Crystal & Space group & Case & Method & Remark & Result \\
\hline
unsupported 12-cation-layer (001) slab cleaved from ferroelectric o-ZrO$_2$ (Pca21) & - & polar axis [001], adsorbed species: OH⁻ (positive face) and H⁺ (negative face), 1 each per 27 Å² & r2SCAN+rVV10 & not checked against measurements & effective coordination number in cation layer 7, counted from the positively polarized surface 6.8; effective coordination number in cation layer 8, counted from the positively polarized surface 6.8; effective coordination number in cation layer 9, counted from the positively polarized surface 6.8; effective coordination number in cation layer 10, counted from the positively polarized surface 6.8; effective coordination number in cation layer 11, counted from the positively polarized surface 6.6; effective coordination number in cation layer 12, counted from the positively polarized surface 5.7 \\
a-InGaZnO (In:Ga:Zn = 2:2:1) & - & O atom (bonded to 2 In and 1 Ga; to 3 In and 1 Ga without the defect; 3.53 Å from the defect) at interstitial H (charge +1; as a hydroxyl; nearest metals Ga at 2.4 Å, Zn at 2.5 Å, Ga at 2.5 Å, Ga at 2.8 Å and In at 2.9 Å) & r²SCAN & such values missed their lab check; a learned potential made the glass; includes a lasting rearrangement of the glass & oxygen-17 quadrupolar coupling C_Q 5.16 MHz; quadrupolar asymmetry 0.41 \\
HfCl4 adsorbed on bare Si(111), with adatoms and rest atoms (2×2) & - & coverage 0.65 per nm², intact & RPA@PBEsol//r2SCAN+rVV10 & not checked against measurements; partly dissociated, with a bond stretched by over 18%; at best metastable, as a reacted form is lower in r2SCAN+rVV10 & adsorption energy, defined as E(adsorbate/surface) − E(surface) − E(free adsorbate) -1.15 eV \\
amorphous SiO2 with 4.1 OH per nm² & - & reaction O-[C3H9Si]* + Ru(EtCp)2 → O-Ru(EtCp)* + [C3H9Si]EtCp (Ru(EtCp)2 = bis(ethylcyclopentadienyl)ruthenium) at a full inhibitor layer of (dimethylamino)trimethylsilane (bound by SiMe3(NMe2) + H* → SiC3H9* + C2H7N; 2.8 per nm²), less one molecule per cell,, 1.45 nm² cell & HSE06-D3(BJ)//r2SCAN+rVV10 & not checked against measurements; one patch of a glass that a learned potential made; the separated products may be too high; the slab has a lower form & E(separated products) − E(separated reactants) 3.88 eV \\
a-GaZnO (Ga:Zn = 1:5) & - & O atom (bonded to 1 Ga and 2 Zn; 2.34 Å from the defect) at an O vacancy holding two H (charge +2; as one H on metal and a hydroxyl; the missing O was bonded to 2 Ga and 1 Zn; nearest metals Ga at 1.4 Å, Zn at 1.9 Å, Ga at 2.3 Å, Zn at 3.6 Å and Zn at 3.6 Å) & LAK on r2SCAN geometries & such values missed their lab check; a learned potential made the glass; includes a lasting rearrangement of the glass & oxygen-17 quadrupolar coupling C_Q -3.81 MHz \\
gas-phase dissociative electron attachment e⁻ + WOCl4(NCMe) → WOCl3(NCMe) + Cl⁻ & - & NCMe: acetonitrile & B2GP-PLYP-D3(BJ)//ωB97X-D3(BJ) & not checked against measurements & thermochemical threshold E$_{th}$(0 K) -0.84 eV \\
tetragonal CaPd$_2$P$_2$ & I4/mmm & - & r2SCAN+SOC + Boltzmann transport & the same calculation in r2SCAN missed its lab check & a-axis phonon-limited resistivity at 373 K 40.7 μΩ-cm; ρ$_{ph}$ along the c axis at 373 K 15.4 μΩ-cm; ρ$_{ph}$,avg at 373 K (average over directions) 26.3 μΩ-cm \\
amorphous In-Ga-Zn oxide (In:Ga:Zn = 1:2:1) & - & O atom (bonded to 2 Ga and 1 Zn at 1.85 to 2.00 Å), defect-free, quenched sample 2 & HSE06 on r2SCAN geometries & such values missed their lab check; a learned potential made the glass & oxygen-17 quadrupolar coupling C_Q 6.43 MHz \\
elementary step HCOOH* → HCO* + OH* on Ir(111) at an F precoverage of 11.6 nm⁻² & - & in-plane cell area 1.03 nm² & optB88-vdW//rev-vdW-DF2 & the same calculation in rev-vdW-DF2 missed its lab check on clean surfaces' barriers & E$_{TS}$ − E$_{IS}$, with the adsorbed reactant as initial state 0.72 eV; transition-state energy relative to the separately adsorbed products 0.36 eV; transition-state energy relative to that on the clean surface, both referenced to the gas phase -0.72 eV \\
Si-terminated IrSi(011) with one Si atom in the surface plane replaced by Al & - & shortest axis b, longest axis c & BEEF-vdW on rescaled rev-vdW-DF2 geometries & the same calculation in rev-vdW-DF2 missed its lab check on pure metals & Al-for-Si substitution energy vs. solid aluminum and silicon 0.02 eV; segregation energy ΔE$_{seg}$ referenced to a like site 4.5 Å beneath the surface (negative values favour this site) -0.24 eV \\
orthorhombic disilicon dinitride oxide (Si$_2$N$_2$O) & Cmc2$_1$ & oxygen–hydrogen defect pair (O$_\text{N}$–H$_\text{i}$), charge +1, spin 1/2, about C1 symmetry, nucleus: O with 2 Si at 1.60 to 1.65 Å, 2.34 Å from the atom with the most spin & HSE & this charge is never the stable one & p-projected spin magnetization within the atom's PAW sphere 0.022 electrons \\
AlN(10-10), bare before modification, with each of 4.3 N per nm² replaced by 3 Br & - & surface area of 0.93 nm² per cell & HSE06//r2SCAN+rVV10 & a rebuilt layer, which a real surface needn't reach & valence band maximum of the slab's upper half relative to vacuum -8.19 eV; lowest unoccupied state in the upper half of the slab, referenced to the vacuum level -3.73 eV \\